DFT results

- Ir₆Ta₇ [#166], W substituting for Ta (W_Ta) (15-fold site), 1 out of 28: DFT-HSE06 electronic density of states near the Fermi level (within about 0.4 eV) 0.632 states/eV per atom
- Mo₂TiSi₂C₅ [#160], neutral Si vacancy (V_Si) (site 1 of 2), supercell of 40 atoms: r2SCAN+SOC electronic density of states near the Fermi level (within about 0.4 eV) 0.375 states/eV per atom
- Th₇Te₁₂ [#174]: HSEsol electronic density of states near the Fermi level (within about 0.4 eV) 0.259 states/eV per atom
- Ta3NbW8 [P3m1], neutral Nb-on-Ta antisite (next to 8 W), 36-atom cell: DFT-PBEsol electronic density of states near the Fermi level (within about 0.4 eV) 0.486 states/eV per atom
- MgZr3C2 [P63/mmc], N substituting for C, 1 in 12: DFT-r2SCAN electronic density of states near the Fermi level (within about 0.4 eV) 0.506 states/eV per atom
- Sc₆Mg₂CO [#225]: DFT-PBEsol electronic density of states near the Fermi level (within about 0.4 eV) 0.943 states/eV per atom
- WNbSSe₃ [#31]: rVV10 electronic density of states near the Fermi level (within about 0.4 eV) 0.465 states/eV per atom, Hill shear modulus 28.07 GPa, E_Hill 71.05 GPa, isotropic Poisson ratio (VRH) 0.265
- GaPd₆Zr [#123]: DFT-HSE06 electronic density of states near the Fermi level (within about 0.4 eV) 0.222 states/eV per atom
- Ru₂ZrBa₃O₉ [#194]: revTPSS electronic density of states near the Fermi level (within about 0.4 eV) 0.467 states/eV per atom
- NiNbBaAs₂ [#119], Sb substituting for As (Sb_As), 1 out of 10: optPBE-vdW electronic density of states near the Fermi level (within about 0.4 eV) 0.720 states/eV per atom
- SnPtMg₂ [#123]: DFT-r2SCAN electronic density of states near the Fermi level (within about 0.4 eV) 0.342 states/eV per atom
- GaCu₈SiGe [#44]: DFT-PBEsol electronic density of states near the Fermi level (within about 0.4 eV) 0.270 states/eV per atom, energy relative to the composition-weighted average of Cu₈GaGe₂ and Cu₈GaSi₂ in their Immm forms -0.034 meV atom⁻¹
- Cr₂WV [#123], Hf substituting for W (Hf_W), 1 out of 8: r2SCAN+SOC (remark: doubtful: the average over energy may be far from the value at the Fermi level itself, and can even change the other way) electronic density of states near the Fermi level (within about 0.4 eV) 0.686 states/eV per atom
- V₂Sr₃O₅H₂ [#71], N substituting for O (N_O) (site 1 of 3), with 20% nitrogen: DFT-PBEsol (remark: not the ground state) electronic density of states near the Fermi level (within about 0.4 eV) 0.263 states/eV per atom, DOS spin polarization near E_F 26.19 %, total magnetization of the cell 2.671 Bohr magnetons, largest single-site spin moment (m_max) 1.014 Bohr magnetons
- ZrTiPt2Pd4 [P4/mmm]: DFT-HSE06 (remark: doubtful: the average over energy may be far from the value at the Fermi level itself, and can even change the other way) electronic density of states near the Fermi level (within about 0.4 eV) 0.280 states/eV per atom
- Rh₃W [#12]: SOGGA electronic density of states near the Fermi level (within about 0.4 eV) 0.734 states/eV per atom
- Sc3Pd2In4 [P3], Lu substituting for Sc, 1 in 9: DFT-PBEsol electronic density of states near the Fermi level (within about 0.4 eV) 0.423 states/eV per atom
- LaRh2Zn3 [P6/mmm], Fe substituting for Rh, 1 in 12: DFT-PBEsol electronic density of states near the Fermi level (within about 0.4 eV) 0.608 states/eV per atom, DOS spin polarization near E_F -12.72 %, total magnetization of the cell 2.345 Bohr magnetons, largest single-site spin moment (m_max) 2.498 Bohr magnetons
- ordered Sn₀.₂₅Ge₀.₃₁₂₅Si₀.₄₃₇₅ [#8], Pb substituting for Si (Pb_Si) (site 1 of 7), 1 out of 14: DFT-r2SCAN electronic density of states near the Fermi level (within about 0.4 eV) 0.068 states/eV per atom
- Al₂TaSr₃O₉ [#164], Si substituting for Al (Si_Al), 1 out of 6: DFT-PBEsol electronic density of states near the Fermi level (within about 0.4 eV) 0.306 states/eV per atom
- WB [C2/c], Ir substituting for W, 1 in 14: rev-vdW-DF2 electronic density of states near the Fermi level (within about 0.4 eV) 0.389 states/eV per atom
- IrMg₂Si₂ [#127], neutral Si-on-Mg antisite (Si_Mg), supercell of 40 atoms: HSE12s electronic density of states near the Fermi level (within about 0.4 eV) 0.153 states/eV per atom
- ordered Ba₀.₅Ca₀.₅N₂ [#5], neutral native Ca interstitial (Caᵢ), supercell of 24 atoms: DFT-r2SCAN electronic density of states near the Fermi level (within about 0.4 eV) 0.505 states/eV per atom
- In₃SbSe₂ [#139]: DFT-PBEsol (remark: doubtful) electronic density of states near the Fermi level (within about 0.4 eV) 0.301 states/eV per atom